DFT results

When Pca2₁ Hf<sub>0.5</sub>Zr<sub>0.5</sub>O<sub>2</sub> with 12.5% Sc on cation sites, compensated by vacancies on 3.12% of O sites (polar-phase (001) in-plane lattice, ε<sub>∥</sub> = -2%, this phase in its lowest-energy epitaxial orientation, single quasirandom Hf<sub>14</sub>Zr<sub>14</sub>Sc<sub>4</sub>O<sub>62</sub> supercell) is calculated with r2SCAN+rVV10, the average Bader charge of Sc is 2.12 e, the average Bader charge of Hf is 2.72 e, the average Bader charge of Zr is 2.68 e and the average Bader charge of O is -1.36 e.
We ran r2SCAN+rVV10 on polar orthorhombic (Pca21) HfO2 with Sc on 12.5% of the cation sites and compensating vacancies on 3.12% of the O sites (clamped to the polar phase's (001) plane at +2% biaxial strain, in its own lowest orientation, one quasi-random Hf28Sc4O62 cell) and found that its average Bader charge of Sc is 2.12 e, its average Bader charge of Hf is 2.73 e and its average Bader charge of O is -1.37 e.
When non-polar orthorhombic (Pbcn) Hf0.5Zr0.5O2 with Sc on 9.38% of the cation sites and V on 9.38% of the cation sites (stress-free, one quasi-random Hf13Zr13Sc3V3O64 cell) is calculated with r2SCAN+rVV10, the average Bader charge of Sc is 2.14 e, the average Bader charge of Hf is 2.73 e, the average Bader charge of Zr is 2.70 e, the average Bader charge of V is 2.38 e and the average Bader charge of O is -1.31 e.